Computed values

tetragonal RbHS in I4mm, no. 107 (lattice parameters set to CsHS values) was studied in PBE0, where its calculated band-gap energy equals 4.41 eV. Ga8P3As4Sb in Pm was studied in LAK (remark: doubtful: it includes the strain energy of another functional's geometry), where its ΔE_f equals -0.45 eV/atom.